[r2SCAN] TaNi4Pb (Cmcm), (010) surface (remark: on (010), next to Pb): H2S dissociation barrier relative to the adsorbed molecule at the r2SCAN level = 1.46 eV, dissociative adsorption barrier of gas-phase H2S (r2SCAN) = 1.34 eV, r2SCAN energy of H2S fragments coadsorbed on neighboring sites = 1.28 eV, TS energy for H2S bond scission calculated with the r2SCAN meta-GGA = 1.34 eV
[r2SCAN] B1 sodium fluoride: shear modulus of elasticity = 35 GPa, Young modulus = 87 GPa [expt.: shear modulus 31 GPa (polycrystal, 298 K), Young's modulus 76 GPa]
[LDA] Zr3N (P6_322, no. 182), (11-22) facet: workfunction = 3.40 eV
[r2SCAN] Mg3Sb2 (P-3m1): total magnetic moment per atom = 0.00 μB per atom
[r2SCAN] Mg4Ta6Mo6In2C9 (C2/m, no. 12): volume per atom = 14.0 A^3/atom
[r2SCAN] scheelite-type lead molybdate: heat of formation = -1.97 eV per atom [expt.: formation enthalpy -1053.1 kJ/mol (tetragonal, 298 K)]
[PBEsol] K3Co2TaN4 (P-1): volume per atom = 19.0 A^3/atom
[r2SCAN] dysprosium oxide (Dy2O3) (R-3m, no. 166), no spin: heat of formation = -3.79 eV per atom [expt.: Dy2O3 (Ia-3): formation enthalpy -446 kcal/mol (298 K)]